Simulation summary

| crystal | symmetry | functional | result |
|---|---|---|---|
| Sr6YSc(BO3)6 | No. 148 | r2SCAN | lattice thermal conductivity along the a axis at 300 K from the Boltzmann transport equation with r2SCAN 1.54 W m-1 K-1; lattice thermal cond. κ_latt ∥ b (T = 300 K, r2SCAN, Boltzmann eq.) 1.54 W m-1 K-1; r2SCAN BTE lattice thermal conductivity along c at 300 K 1.83 W m-1 K-1; Λ at κ_cum/κL = 0.5 (r2SCAN phonon BTE, 300 K) 15.4 nm; isotopically pure average lattice thermal conductivity at 300 K (r2SCAN, BTE) 1.65 W m-1 K-1; Γ_4ph/Γ_total of heat-carrying phonons at 300 K (r2SCAN, BTE) 12.5 % |
| ordered Ga0.5Al0.5Sb | No. 115 | r2SCAN | computed Kane parameter Ep for the transition across the lowest direct bandgap 9.99 eV |